Computed values

Formula, Symmetry, System, Method, Result
Be₄SiO₆, C222, -, HSE06 hybrid DFT, calculated Eg (direct) 8.53 eV
Na₄GaVO₄, R3̄m, -, "r2SCAN, for the best-conducting or the mean polarisation", lowest plasmon energy (best-conducting or mean polarization) 2.34 eV
Sn₄GePI(001) surface, Fdd2, -, r2SCAN meta-GGA, γ_surf 0.42 J/m²
rhombohedral C3S, -, -, PBE0, ε(0) 9.7
GdLuO₃, R3c, temperature: 300, Boltzmann equation in r2SCAN, average phonon broadening relative to mode frequency at room temperature from the BTE with the r2SCAN functional 1.97 %; off-diagonal share of the lattice thermal conductivity at room temperature from r2SCAN Boltzmann transport 2.58 %
Sr3La2Te10, I4/mmm, -, rev-vdW-DF2, enthalpy of formation -1.23 eV per atom
CuGe₂(211) surface, Fm3̄m, -, r2SCAN meta-GGA, γ_surf 0.61 J/m²
SrPbLa2Ni2Ru2O12, P1, -, r2SCAN meta-GGA, enthalpy of formation -2.10 eV per atom